formula & symmetry & functional & result \\
\hline
C4H14Br2N2O & C2/c & r2SCAN+rVV10 & mean Bader atomic volume of carbon 8.0 Å³; mean Bader atomic volume of hydrogen 4.4 Å³; mean Bader atomic volume of oxygen 20.1 Å³; mean Bader atomic volume of nitrogen 9.8 Å³; mean Bader atomic volume of bromine 39.8 Å³ \\
gallium diiodide & R3c & r2SCAN+rVV10 & mean Bader atomic volume of gallium 19.8 Å³; mean Bader atomic volume of iodine 47.3 Å³ \\
C12H18S6 & R-3 & r2SCAN+rVV10 & mean Bader atomic volume of carbon 9.1 Å³; mean Bader atomic volume of hydrogen 5.5 Å³; mean Bader atomic volume of sulfur 26.5 Å³ \\
TlCd2PaO6 & R3 & DFT (r2SCAN) & mean Bader atomic volume of thallium 15.7 Å³; mean Bader atomic volume of cadmium 15.2 Å³; mean Bader atomic volume of protactinium 15.8 Å³; mean Bader atomic volume of oxygen 13.7 Å³ \\
CaPt2Al & P6_3/mmc & DFT (r2SCAN) & mean Bader atomic volume of calcium 13.0 Å³; mean Bader atomic volume of platinum 28.2 Å³; mean Bader atomic volume of aluminum 7.6 Å³ \\
CuAu14Zn & Amm2 & DFT (r2SCAN) & mean Bader atomic volume of copper 11.9 Å³; mean Bader atomic volume of gold 17.8 Å³; mean Bader atomic volume of zinc 11.6 Å³ \\
PdSnS4 & P2/m & r2SCAN+rVV10 & mean Bader atomic volume of palladium 14.1 Å³; mean Bader atomic volume of tin 14.4 Å³; mean Bader atomic volume of sulfur 23.8 Å³ \\
Y5Ru2Bi & I4/mcm & DFT (r2SCAN) & mean Bader atomic volume of yttrium 19.1 Å³; mean Bader atomic volume of ruthenium 32.9 Å³; mean Bader atomic volume of bismuth 45.2 Å³ \\
LiAgCuBr4 & Imma & r2SCAN+U+rVV10 & mean Bader atomic volume of lithium 3.8 Å³; mean Bader atomic volume of silver 20.1 Å³; mean Bader atomic volume of copper 12.3 Å³; mean Bader atomic volume of bromine 31.4 Å³ \\
Sc5Ti5Sn6 & Amm2 & DFT (r2SCAN) & mean Bader atomic volume of scandium 14.0 Å³; mean Bader atomic volume of titanium 14.1 Å³; mean Bader atomic volume of tin 32.8 Å³ \\
EuIr2Ga8 & Pbam & DFT (r2SCAN) & mean Bader atomic volume of europium 19.4 Å³; mean Bader atomic volume of iridium 21.5 Å³; mean Bader atomic volume of gallium 16.1 Å³ \\
AuInGeS3 & Cmcm & DFT (r2SCAN) & mean Bader atomic volume of gold 24.2 Å³; mean Bader atomic volume of indium 15.0 Å³; mean Bader atomic volume of germanium 17.2 Å³; mean Bader atomic volume of sulfur 24.4 Å³ \\